First-principles data

a-SiO₂ (4.1 OH/nm²), band of the bend of OH bonded to Si (mixed with the Si-O stretch of OH bonded to Si; motion of the slab's own bonds; the lower in wavenumber of 2 such; one mode per cell) at the reacting site before the step O-H* + Si(nPr)Cl3 → O-Si(nPr)Cl2* + HCl, 1.5 nm² cell / rev-vdW-DF2 (remark: not checked against measurements; one small patch, and a learned potential made the glass; less sure, as it couples to atoms that were held) / infrared intensity (per cell, field normal to the surface) 20 km/mol
otherwise H-covered Si(110), band of the antisymmetric deformation of CH3 bonded to Si (2 modes per cell) at the reacting site before the step SiH2CH3* → SiH* + CH4(g) (at two bonded surface atoms (Si-SiH2CH3 and Si-H)), 1.3 nm² cell / rev-vdW-DF2 (remark: not checked against measurements) / infrared intensity (per cell, field normal to the surface) 1.1 km/mol